Formula; Symmetry; Case; Theory; WGP transmission T (λ = 365 nm) [%]
Os-Ta-Al compound Os2TaAl; #225; gap: HSE06, wavelength: 365, period: 100, width: 30, height: 200; Meep, on r2SCAN; 38